Computed values

We ran r2SCAN meta-GGA on Sr6ScGa(BO3)6 (space group R-3) (temperature: 600 K) and found that its a-axis phonon thermal conductivity κ_ph is 1.4 W/mK, its lattice thermal conductivity along [010] is 1.4 W/mK and its c-axis lattice thermal conductivity is 1.9 W/mK. When AuInS2 (space group P63/mmc) (temperature: 600 K) is calculated with r2SCAN meta-GGA, the lattice thermal conductivity (k_L) is 3.7 W/mK, the isotopically pure lattice thermal conductivity is 3.7 W/mK, the lattice thermal conductivity of a polycrystal with 100 nm grains is 2.6 W/mK, the phononic thermal diffusivity is 2.2 mm²/s, the isochoric heat capacity per unit volume is 1.70 MJ/(m³ K) and the heat-capacity-weighted anharmonic linewidth-to-frequency ratio in percent is 3.9. We ran r²SCAN+rVV10 on WTe2 (space group R3m) (at 600 K) and found that its lattice thermal conductivity (k_L) is 8.9 W/mK, its isotopically pure lattice thermal conductivity is 9.0 W/mK, its lattice thermal conductivity of a polycrystal with 100 nm grains is 5.2 W/mK, its phononic thermal diffusivity is 5.7 mm²/s, its isochoric heat capacity per unit volume is 1.58 MJ/(m³ K) and its heat-capacity-weighted anharmonic linewidth-to-frequency ratio in percent is 0.80. When Mg7SiN6 (space group Ibam) (temperature: 300 K) is calculated with r2SCAN meta-GGA, the a-axis phonon thermal conductivity κ_ph is 8.8 W/mK, the lattice thermal conductivity along [010] is 9.1 W/mK and the c-axis lattice thermal conductivity is 7.3 W/mK.